Calculated properties

Ta2O5 (space group Cmmm), +0.5% biaxial strain in the (100) plane / HSE06@PBE / theoretical band-gap energy 3.98 eV; vs experimental value: unstrained Ta2O5 (phase not stated): band gap 4.2 eV (300 K)